Crystal	Space group	Case	Method	Result
monoclinic lithium lutetium oxide Li10Lu10O19	P21/m, monoclinic	(001)-oriented surface	DFT (r2SCAN)	surface energy 1.14 J/m²
K8Sr8BiV7O32	P1	-	hybrid DFT (HSE06)	theoretical band gap 3.89 eV
hexagonal CsCu4Sn5 intermetallic	P-6m2, hexagonal	-	a learned potential, on a structure that the potential relaxed and DFT didn't	volume by a learned potential, on a structure that it relaxed and DFT didn't 23.12 Å³ per atom; formation energy by a learned potential, on a structure that it relaxed and DFT didn't -0.029 eV per atom; energy above rivals by a learned potential, on a structure that it relaxed and DFT didn't 103 meV per atom
orthorhombic scandium tantalum oxide ScTaO4	Cmmm, orthorhombic	-	DFT (r2SCAN)	bulk modulus 208 GPa